First-principles data

When W₂GeSi₃ [#38] is calculated with PBE, the density of states within about 0.2 eV of the Fermi level is 0.128 states/eV per atom. We ran PBE on a neutral P vacancy in GaAlNP [#25] (32-atom cell, from the pure elements) (remark: doubtful: it includes the strain energy of another functional's geometry) and found that its formation energy is 0.82 eV. We ran SevenNet-0+D3(BJ) (machine-learned potential) on an As atom occupying an O lattice site (next to 6 Mg) in Mg₆CdZnO₈ [#123] (1 in 16) and found that its substitution energy is 7.20 eV. We ran HSE06 on the (10-10) face of Mg₂ZnO₃ [#164] (7.8 Å film) and found that its electron affinity is 3.80 eV. We ran PBEsol on the (11-20) face of InGaPSb [#156] (6.3 Å film) and found that its surface energy is 0.55 J/m2. When the (11-20) face of WMoN₂ [#156] (7.2 Å film) is calculated with PBE, the density of states within about 0.2 eV of the Fermi level is 0.433 states/eV per atom. We ran PBE on the (111) face of damiaoite (PtIn₂) (11.0 Å film) and found that its work function is 3.95 eV. When an In atom occupying a Sn lattice site (next to 2 S and 4 Se) in a sheet of Sn₂GeSSe₅ (16.7% In) is calculated with r2SCAN+rVV10 (remark: doubtful), the net spin moment of the cell is 1 μB.